Calculations on nickel hafnium oxide (NiHfO3) (space group No. 148) (AFM stacking of FM (10-10) layers) with PBE yield a magnetic moment of 0.00 Bohr magnetons per atom.

Calculations on V2PAsS6 (space group No. 8) with PBE+D3(BJ) yield an average volume per atom of 19.4 A^3/atom.

With MACE-MPA-0+D3(BJ) (machine-learned potential), we obtain for yttrium scandium indium nitride (Y2ScInN4) (space group No. 10) (-1.5% biaxial strain parallel to (010)) (remark: without LO-TO splitting) a highest Γ-point phonon frequency of 587 cm^-1.

With LDA, we obtain for TiSi (space group Cmmm) (-1% uniaxial strain along [100]) an electronic density of states near the Fermi level (within about 0.2 eV) of 0.530 states/eV per atom, a strain energy per atom of 0.731 meV per atom and an axial stress under uniaxial loading (tensile positive) of -1.367 GPa.